Computed values

1. Ca₂AuGa (P4/mmm, tetragonal), neutral Ga monovacancy (V(Ga)), 32-atom cell: DFT (r2SCAN) D(E) averaged from about 0.4 eV below to about 0.4 eV above EF 0.554 states/eV per atom
2. Sr2AlNbO6 (I4/m): hybrid DFT (HSE06) calculated largest Eg near the Fermi energy 4.584 eV, calculated electronic gap between occupied and empty levels 4.584 eV
3. Ba₂Mg₆Ge₃ (P31m, trigonal), Sn replacing Ge (Sn(Ge)), 1 in 9: r²SCAN+SOC (remark: doubtful: it includes the strain energy of another functional's geometry) ΔE_sub -0.01 eV
4. β-CoSO₄, N replacing O (N(O)) (3-fold site), 1 in 32: r²SCAN+rVV10 (remark: not the ground state) net spin magnetization integrated over the cell 25 μB, largest local magnetic moment (spin contribution) 2.795 μB
5. Hf₃Zr₂N₅ (Cm, monoclinic): hybrid DFT (HSE06) D(E) averaged from about 0.4 eV below to about 0.4 eV above EF 0.266 states/eV per atom
6. MgSO₄(110) (I4₁/amd, tetragonal), 7.0 Å film: hybrid DFT (HSE06) E_vac − E_VBM 9.18 eV
7. CsKIn₃ (I4/mmm, tetragonal): DFT (PBEsol) bulk modulus B0 19 GPa
8. Hf₂TiSe₄Te₂ (C2/m, monoclinic): MS0 (remark: doubtful: it includes the strain energy of another functional's geometry) formation energy -1.12 eV atom⁻¹
9. clinopyroxene NaFeGe₂O₆(001), 5.3 Å film: DFT (r2SCAN) (remark: not the ground state) surface energy per unit area 1.23 J/m2
10. WMoSSe3 (P2/m), Cl substituting for Se (site 3 of 3), 1 in 12: r²SCAN+D3(BJ) lattice parameter a 5.643 Å, b-axis lattice constant 3.250 Å, unit-cell edge length c 12.91 Å, average nearest-neighbor distance at the 3-coordinate dopant site 2.494 Å, relative change in volume per atom -0.650 %
11. tetradymite-type Bi2Te2Se (R-3m), Hf substituting for Bi, 1 in 14: SG4 (remark: doubtful: it includes the strain energy of another functional's geometry) ΔE_sub -1.37 eV
12. Ba2MoO4 (I4/mmm), neutral O vacancy (next to 2 Mo), 35-atom cell, from the pure elements: DFT (PBEsol) formation energy 5.88 eV
13. BaRuO₃ (Imma, orthorhombic): hybrid DFT (HSE06) largest local magnetic moment (spin contribution) 1.366 μB
14. Ga₅Al₃N₆As₂ (P3m1, trigonal), neutral As on the Ga site (As(Ga)) (site 5 of 5), 48-atom cell, from the pure elements: DFT (r2SCAN) (remark: doubtful) formation energy 3.14 eV
15. W2NbGe2Si4 (Fmm2): DFT (r2SCAN) D(E) averaged from about 0.4 eV below to about 0.4 eV above EF 0.249 states/eV per atom
16. Cu₂In (Cmcm, orthorhombic): HSE12 D(E) averaged from about 0.4 eV below to about 0.4 eV above EF 0.201 states/eV per atom